Calculated properties

HfMnCo$_2$ in #123
functional: r2SCAN
Fermi-level density of states g(E$_F$) in the presence of SOC: 0.19 per eV per atom
cohesion energy calculated with SO coupling: 4.96 eV/atom

VIr$_3$In$_2$ in #123
functional: r2SCAN
Fermi-level density of states g(E$_F$) in the presence of SOC: 0.57 per eV per atom

TaWMo$_2$ in #44
functional: r2SCAN
Fermi-level density of states g(E$_F$) in the presence of SOC: 0.40 per eV per atom

Sr$_2$Au$_4$GaAl$_3$ in #115
functional: r2SCAN
Fermi-level density of states g(E$_F$) in the presence of SOC: 0.44 per eV per atom